Computed values

crystal & symmetry & method & G [GPa] & elastic modulus (E) [GPa] \\
\hline
Ra$_3$Si$_4$P$_6$ & P2$_1$/m & DFT-r2SCAN & 34 & 83.9 \\
GaNi$_2$Lu$_6$ & Immm & DFT-r2SCAN & 35 & 89 \\
strontium peroxide & I4/mmm & r²SCAN+rVV10 & 52 & 130 \\
InZn$_2$AgTe$_4$ & I$\bar{4}$ & r²SCAN+rVV10 & 19 & 50 \\